Computed values

compound	space group	system	theory	remark	vacancy trapping energy of interstitial nitrogen neglecting zero-point energy (positive when trapping is favorable) [eV]	energy released when the vacancy captures an interstitial N atom (positive if exothermic, with r²SCAN zero-point correction) [eV]
W2C	P-31m	N trapped at a vacancy of W, N next to 5 W and 2 C	RPBE on rescaled r2SCAN geometries	not checked against measurements; the lowest interstitial has a host atom off its site, which may take a high barrier to reach; in the undisturbed crystal it would dissolve less, bind to vacancies more strongly and perhaps move faster	0.98	0.97
Ni2Al3	P-3m1, No. 164	N at a vacancy trap on the Ni sublattice, N next to 4 Al	RPBE on rescaled r2SCAN geometries	not checked against measurements; the lowest interstitial has a host atom off its site, which may take a high barrier to reach; in the undisturbed crystal it would dissolve less, bind to vacancies more strongly and perhaps move faster	1.09	1.09